Simulation summary

With DFT (LDA), we obtain for MgAg$_{2}$ZrSe$_{4}$ in I$\bar{4}$, tetragonal a hole effective mass (harmonic mean over directions) of 1.045 m₀.
With HSE06+D3, we obtain for C$_{20}$H$_{17}$N$_{3}$O$_{3}$ in P1, triclinic (remark: doubtful) a hole effective mass (harmonic mean over directions) of 7.764 m₀.
Calculations on In3Al2B3P8 in P222 (+2% biaxial strain in the (010) plane, other dimensions held) with DFT-r2SCAN yield a hole effective mass (harmonic mean over directions) of 0.258 m₀, an E$_{strained}$ − E$_{unstrained}$ of 10.02 meV per atom and a direction-averaged in-plane stress σ$_{ip}$ (positive for tension) of 4.228 GPa.
With SOGGA11, we obtain for trilithium vanadate in P2/c, monoclinic (lattice fixed to that of Li$_{3}$NbO$_{4}$) a hole effective mass (harmonic mean over directions) of 1.929 m₀.
Calculations on Ga$_{5}$Al$_{3}$Se$_{5}$S$_{3}$ in P3m1, trigonal (at p = 3 GPa) with rev-vdW-DF2 yield a hole effective mass (harmonic mean over directions) of 0.354 m₀.
With r²SCAN+D3(BJ), we obtain for Cd$_{2}$Zn$_{3}$Se$_{5}$ in I$\bar{4}$m2, tetragonal a hole effective mass (harmonic mean over directions) of 0.277 m₀.
Calculations on Cd$_{3}$BeSe$_{4}$ in R3m, rhombohedral with DFT-PBEsol yield a hole effective mass (harmonic mean over directions) of 0.213 m₀, an isotropic shear modulus μ (Hill approximation) of 16.86 GPa, a Young's modulus E in the Hill approximation of 45.88 GPa, a second-order elastic constant C$_{11}$ of 73.64 GPa and a second-order elastic constant C$_{12}$ of 41.01 GPa.
With DFT-r2SCAN, we obtain for InAlTe$_{2}$ in I4/mcm, tetragonal (remark: doubtful: this method may have relaxed the cell to another structure than the given one) a hole effective mass (harmonic mean over directions) of 0.354 m₀.
Calculations on alpha-cristobalite silicon(IV) oxide ([001]–[110] shear strain: +4.5%) with DFT-PBEsol yield a hole effective mass (harmonic mean over directions) of 1.808 m₀, an E$_{strained}$ − E$_{unstrained}$ of 6.711 meV per atom and a σ$_{shear}$ of 3.194 GPa.
With r²SCAN+D3(BJ), we obtain for BaAs$_{2}$H$_{8}$ in C2/m, monoclinic a hole effective mass (harmonic mean over directions) of 0.522 m₀.
With DFT-PBEsol, we obtain for Pb$_{3}$Ge$_{5}$Se$_{2}$Te$_{6}$ in Cm, monoclinic (+0.5% [100] uniaxial strain) (remark: doubtful: the gap is so narrow that the bands may be inverted) a hole effective mass (harmonic mean over directions) of 0.114 m₀.
With DFT-r2SCAN, we obtain for In$_{3}$GaP$_{4}$ in Amm2, orthorhombic (biaxially strained by +0.75% in the (001) plane) a hole effective mass (harmonic mean over directions) of 0.188 m₀, an E$_{strained}$ − E$_{unstrained}$ of 0.846 meV per atom and a direction-averaged in-plane stress σ$_{ip}$ (positive for tension) of 0.765 GPa.